Simulation summary

1. Si2Cl6 adsorbed on Si-terminated Mo3Si(110) precovered with 14.8 F per nm², 1.35 nm² cell: optB88-vdW//rev-vdW-DF2 (remark: the same calculation in rev-vdW-DF2 missed its lab check on clean surfaces; the surface itself rearranges; the layer rearranges into a lower form than its reference; may include a further rebuilding of the surface) binding energy to the surface (negative if bound) -0.62 eV